PuIn$_2$RbBr$_6$ in R3, rhombohedral / r2SCAN+U / magnetic moment: 0.50 μB per atom
Ru$_2$PbLiO$_8$ in C2/m, monoclinic, 99Ru Mössbauer parameters / DFT-r2SCAN / Ru Mössbauer isomer shift with respect to ruthenium metal: 0.57 mm/s / eQV_zz(Ru): 0.16 mm/s / principal component of the electric field gradient at the ruthenium site: 2.09 ×10²¹ V/m² / EFG asymmetry parameter η at the Ru site: 0.16
Au$_2$Ca$_2$SbAs in P3m1, trigonal / DFT-r2SCAN / formation energy per atom: -0.94 eV/atom
AuZn3Ga in P21 / DFT-r2SCAN / bulk resistivity times mean free path along the axis where the product is largest: 15.5 ×10⁻¹⁶ Ω m²